DFT results

SnPtS3Se in No. 6 by r2SCAN+rVV10 => harmonic average of the effective mass of holes over crystal directions 0.627 m₀, median optical transition energy 3.782 eV
Li4MgP2 in No. 166 by DFT-r2SCAN => harmonic average of the effective mass of holes over crystal directions 0.795 m₀
SrLa2SnO6 in R3, +1% biaxial strain in the (0001) plane by mBJ (remark: doubtful) => harmonic average of the effective mass of holes over crystal directions 2.005 m₀
Ag4Zn2TiGeSe8 in No. 5 by DFT-PBEsol (remark: doubtful) => harmonic average of the effective mass of holes over crystal directions 0.947 m₀
C7H6N4O in P-1 by r2SCAN+D3(BJ) => harmonic average of the effective mass of holes over crystal directions 4.612 m₀
CaPtO3 in P6322 by DFT-HSE06 (remark: doubtful) => harmonic average of the effective mass of holes over crystal directions 2.282 m₀
LiCd2InSe4 in No. 121, under biaxial strain of -3% in the (001) plane by vdW-DF => harmonic average of the effective mass of holes over crystal directions 0.327 m₀
CaY2ZrO6 in No. 146 by DFT-PBEsol (remark: doubtful) => harmonic average of the effective mass of holes over crystal directions 2.682 m₀